First-principles data

Formula; Symmetry; Method; Remark; Energy of mixing from BaMnRhP2 and BaMnRhAs2 in the I-4m2 structure [meV/atom]
BaMnRhAsP; C222_1, #20; r²SCAN; doubtful: it includes the strain energy of another functional's geometry; 79.68